First-principles data

Q: What does HSE06 give for a regular Si-Si bond with added 2 F near the interface of SiO2 on Si(001) (model 2) (depth in Si = 1.9 Å, relative to interface 1) (remark: one site in one model; not checked against measurements)?
A: The binding energy (positive if bound) relative to 2 separate atoms of interstitial F 7.2 Å into the Si (Fermi level at the VBM of Si) is 3.22 eV, the binding energy (positive if bound) relative to 2 separate atoms of interstitial F 7.2 Å into the Si (Fermi level at mid-gap of Si) is 4.34 eV and the binding energy (positive if bound) relative to 2 separate atoms of interstitial F 7.2 Å into the Si (Fermi level at the CBM of Si) is 4.04 eV.